First-principles data

Compound	Symmetry	Case	Method	Remark	Result
Hf2Si	I4/mcm	Pb substituting for Si, 1 in 8	DFT (r2SCAN)	-	DOS within ~0.4 eV of EF 0.405 states/eV per atom
Ge5S2SeTe2	P1	neutral Ge vacancy (site 4 of 5), 50-atom cell	DFT-PBEsol	doubtful: the result may have an error that comes from the set-up or the analysis	mean outward displacement of first-shell atoms from the defect site 0.392 Å
huntite (C4CaMg3O12)	-	substitutional Se impurity at the O site (Se_O) (site 2 of 3), 1-in-24 replacement	hybrid DFT (HSE06)	-	ΔE_sub 5.39 eV
monoclinic Ag3AuBa3	C2/m, monoclinic	-	DFT (r2SCAN)	-	shortest interatomic contact 2.752 Å
monoclinic Hf2S5SeZr	Cm, monoclinic	-	DFT (r2SCAN)	doubtful: it includes the strain energy of another functional's geometry	ZrHf2Se6–ZrHf2S6 mixing energy (P-31m endmembers as reference) 0.772 meV atom⁻¹
orthorhombic AgGa2LaRh	Cmme, orthorhombic	-	HSE12	-	DOS within ~0.4 eV of EF 0.399 states/eV per atom
triclinic ordered Ta1.25Nb0.75O3	P1, triclinic	-	hybrid DFT (HSE06)	-	atomic volume 13.6 A^3/atom
sinoite (N2OSi2)	-	substitutional Cu impurity at the Si site (Cu_Si), 1-in-16 replacement	WC	-	total spin magnetic moment of the cell 3 Bohr magnetons; maximum local spin moment 0.840 Bohr magnetons
ZrPtSSe3	Pm	-	HSE06+D3	-	atomic volume 22.6 A^3/atom
Ba2InReO6	Fm-3m	Cd substituting for In, 1 in 4	DFT-PBEsol	-	DOS within ~0.4 eV of EF 0.357 states/eV per atom; spin polarisation in the vicinity of the Fermi level 74.59 %; total spin magnetic moment of the cell 7 Bohr magnetons; maximum local spin moment 1.014 Bohr magnetons
orthorhombic K2Te3	Pnma, orthorhombic	-	hybrid DFT (HSE06)	-	computed largest Eg near the Fermi energy 1.351 eV; computed energy separation between the highest filled and lowest empty states 1.351 eV
ZrCu2Ga	Fm-3m	-	DFT (r2SCAN)	-	DOS within ~0.2 eV of EF 0.278 states/eV per atom; avg. Fermi velocity vF 7.955 10⁵ m/s